Computed values

Formula & Space group & Theory & Result \\
\hline
W6Mn6C & Fd-3m & DFT (r2SCAN) & principal EFG component Vzz at the W site 11.2 ×10²¹ V/m²; tungsten electric field gradient (EFG) asymmetry parameter 0.05; principal EFG component Vzz at the C site 0.33 ×10²¹ V/m²; carbon electric field gradient (EFG) asymmetry parameter 0.00 \\
K2UO2F4 & C2/m & DFT (r2SCAN) & principal EFG component Vzz at the K site -1.94 ×10²¹ V/m²; potassium electric field gradient (EFG) asymmetry parameter 0.48; modulus of the potassium nuclear quadrupole coupling e²Qq/h 2.83 MHz; K NQR frequency ν_NQR (highest line) 1.47 MHz; principal EFG component Vzz at the U site 86.2 ×10²¹ V/m²; uranium electric field gradient (EFG) asymmetry parameter 0.77 \\
LiSc(CN₂)₂ & Pbcn, #60 & DFT (r2SCAN) & principal EFG component Vzz at the Li site 0.018 ×10²¹ V/m²; lithium electric field gradient (EFG) asymmetry parameter 0.01; modulus of the lithium nuclear quadrupole coupling e²Qq/h 0.018 MHz; Li NQR frequency ν_NQR (highest line) 0.009 MHz; principal EFG component Vzz at the Sc site 1.37 ×10²¹ V/m²; scandium electric field gradient (EFG) asymmetry parameter 0.28 \\
C₁₀H₁₀Cl₃MnN₂O & P1̄, #2 & r²SCAN+rVV10 & principal EFG component Vzz at the Mn site -3.89 ×10²¹ V/m²; manganese electric field gradient (EFG) asymmetry parameter 0.38; modulus of the manganese nuclear quadrupole coupling e²Qq/h 31.1 MHz; Mn NQR frequency ν_NQR (highest line) 9.07 MHz; principal EFG component Vzz at the O site -14.5 ×10²¹ V/m²; oxygen electric field gradient (EFG) asymmetry parameter 0.70 \\
MnICl3 & P21/c & r²SCAN+U+rVV10 & principal EFG component Vzz at the Mn site 1.64 ×10²¹ V/m²; manganese electric field gradient (EFG) asymmetry parameter 0.30; modulus of the manganese nuclear quadrupole coupling e²Qq/h 13.0 MHz; Mn NQR frequency ν_NQR (highest line) 3.85 MHz; principal EFG component Vzz at the I site 123 ×10²¹ V/m²; iodine electric field gradient (EFG) asymmetry parameter 0.26 \\
HfRh₈ & I4/mmm, #139 & DFT (r2SCAN) & principal EFG component Vzz at the Hf site -0.45 ×10²¹ V/m²; hafnium electric field gradient (EFG) asymmetry parameter 0.00; modulus of the hafnium nuclear quadrupole coupling e²Qq/h 36.9 MHz; Hf NQR frequency ν_NQR (highest line) 7.91 MHz \\
BaScSe₃ & C2/m, #12 & r²SCAN+rVV10 & principal EFG component Vzz at the Ba site 11.4 ×10²¹ V/m²; barium electric field gradient (EFG) asymmetry parameter 0.85; modulus of the barium nuclear quadrupole coupling e²Qq/h 64.9 MHz; Ba NQR frequency ν_NQR (highest line) 36.1 MHz; principal EFG component Vzz at the Sc site 2.79 ×10²¹ V/m²; scandium electric field gradient (EFG) asymmetry parameter 0.46 \\
RaCoIO6 & P312 & DFT (r2SCAN) & principal EFG component Vzz at the I site 4.36 ×10²¹ V/m²; iodine electric field gradient (EFG) asymmetry parameter 0.00; modulus of the iodine nuclear quadrupole coupling e²Qq/h 72.6 MHz; I NQR frequency ν_NQR (highest line) 21.8 MHz; principal EFG component Vzz at the O site 12.7 ×10²¹ V/m²; oxygen electric field gradient (EFG) asymmetry parameter 0.79 \\
KVO₂(IO₃)₂·H₂O & P2₁2₁2₁, #19 & DFT (r2SCAN) & principal EFG component Vzz at the K site 1.08 ×10²¹ V/m²; potassium electric field gradient (EFG) asymmetry parameter 0.90; modulus of the potassium nuclear quadrupole coupling e²Qq/h 1.58 MHz; K NQR frequency ν_NQR (highest line) 0.890 MHz; principal EFG component Vzz at the V site -6.80 ×10²¹ V/m²; vanadium electric field gradient (EFG) asymmetry parameter 0.73 \\
Mn₂Ni₄Zn₂C & I4/mmm, #139 & DFT (r2SCAN) & principal EFG component Vzz at the C site -1.42 ×10²¹ V/m²; carbon electric field gradient (EFG) asymmetry parameter 0.00 \\
C₂₄H₂₂Br₆N₄O₂Pt & P1̄, #2 & r²SCAN+rVV10 & principal EFG component Vzz at the O site -14.8 ×10²¹ V/m²; oxygen electric field gradient (EFG) asymmetry parameter 0.75; modulus of the oxygen nuclear quadrupole coupling e²Qq/h 9.14 MHz; O NQR frequency ν_NQR (highest line) 2.52 MHz \\
Ra₂SrF₆ & Immm, #71 & DFT (r2SCAN) & principal EFG component Vzz at the Ra site -6.08 ×10²¹ V/m²; radium electric field gradient (EFG) asymmetry parameter 0.00; principal EFG component Vzz at the Sr site -1.73 ×10²¹ V/m²; strontium electric field gradient (EFG) asymmetry parameter 0.37; modulus of the strontium nuclear quadrupole coupling e²Qq/h 12.8 MHz; Sr NQR frequency ν_NQR (highest line) 2.10 MHz \\
In₂HfBr₆ & R3̄, #148 & r²SCAN+rVV10 & principal EFG component Vzz at the In site 1.37 ×10²¹ V/m²; indium electric field gradient (EFG) asymmetry parameter 0.00; modulus of the indium nuclear quadrupole coupling e²Qq/h 25.6 MHz; In NQR frequency ν_NQR (highest line) 4.26 MHz; principal EFG component Vzz at the Hf site 2.45 ×10²¹ V/m²; hafnium electric field gradient (EFG) asymmetry parameter 0.00 \\
TmFe₄Ge₂ & Pnnm, #58 & DFT (r2SCAN) & principal EFG component Vzz at the Ge site 1.92 ×10²¹ V/m²; germanium electric field gradient (EFG) asymmetry parameter 0.77; modulus of the germanium nuclear quadrupole coupling e²Qq/h 9.10 MHz; Ge NQR frequency ν_NQR (highest line) 1.44 MHz \\
La₂Cu₂Al₃ & C2/m, #12 & DFT (r2SCAN) & principal EFG component Vzz at the La site 21.9 ×10²¹ V/m²; lanthanum electric field gradient (EFG) asymmetry parameter 0.45; modulus of the lanthanum nuclear quadrupole coupling e²Qq/h 109 MHz; La NQR frequency ν_NQR (highest line) 22.9 MHz; principal EFG component Vzz at the Cu site 1.55 ×10²¹ V/m²; copper electric field gradient (EFG) asymmetry parameter 0.19 \\
KPd2F5 & Pnma & DFT (r2SCAN) & principal EFG component Vzz at the K site -1.51 ×10²¹ V/m²; potassium electric field gradient (EFG) asymmetry parameter 0.10; modulus of the potassium nuclear quadrupole coupling e²Qq/h 2.20 MHz; K NQR frequency ν_NQR (highest line) 1.10 MHz \\